Ba2Rh3 (space group P-3m1) by r²SCAN+rVV10 → V/N 31 Å^3/atom
ordered Cs0.5Li0.5OsO4 (space group C2/m) by r2SCAN → V/N 18 Å^3/atom